Computed values

LDA run on Cs₂Zn₂B₂AsP₃O₁₆ in P1 finished: effective mass of electrons = 0.70 m₀
TPSS run on kyanite (Al₂SiO₅) in P1̄, Pb_Al defect (site 3 of 4), on 1 of 8 sublattice sites (remark: doubtful: the moment doesn't fit the electron count, so bands are partly filled on this k-mesh) finished: total magnetization of the cell = 0.500 Bohr magnetons, largest atomic spin magnetic moment = 0.159 Bohr magnetons
r²SCAN run on Al2Cu in P-3m1, Zn substituting for Al, 25% Zn finished: density of states within about 0.4 eV of the Fermi energy = 0.294 states/eV per atom
PBEsol run on (100) WMo₃N₂ surface in Imm2, slab thickness = 4.2 Å finished: work function Φ = 3.97 eV
r²SCAN run on (112̄0) Zn₂SSe surface in R3m, slab thickness = 7.9 Å finished: VBM depth below vacuum = 6.19 eV
PBEsol run on (112̄0) MgZn₂O₃ surface in P3m1, slab thickness = 8.1 Å finished: E_vac − E_CBM = 3.98 eV
PET-OMAD-S (machine-learned potential) run on Mg₂GeSnN₄ in Pc finished: E_f = -0.57 eV atom⁻¹
LDA run on PdCo3Si8 in Cmmm, neutral N interstitial, 24-atom cell finished: density of states within about 0.4 eV of the Fermi energy = 0.240 states/eV per atom
PBE run on (001) B33 ZrNi surface, slab thickness = 6.1 Å finished: surface formation energy = 1.89 J/m2
r²SCAN+D3(BJ) run on CuC₂N₂S₂ in P1̄, Vac_S (q = 0) defect, relative to the pure elements, supercell of 28 atoms (remark: doubtful: it includes the strain energy of another functional's geometry) finished: ΔE_f = 1.65 eV
PBE run on Bi2Sb2SeTe2S3, sheet finished: calculated energy band gap = 0.42 eV
PET-OMAD-S (machine-learned potential) run on fluorite-type LuH2 in Fm-3m, Ta substituting for Lu, 1 in 8 finished: ΔE_sub = 1.40 eV